Calculated properties

[GGA-PBEsol] RhPd2In3 [P4/mmm] (remark: without LO-TO splitting): maximum zone-center phonon frequency (no LO-TO splitting) = 170 cm-1
[GGA-PBEsol] tetragonal ScPt2Pd [P4/mmm, tetragonal]: volume = 15 A^3/atom